{"formula": "ordered Sn0.5Ge0.5", "sg": "P-6m2, hexagonal", "case": "+3% biaxial strain in the (11-20) plane", "xc": "LDA", "computed band gap Eg [eV]": 0.00}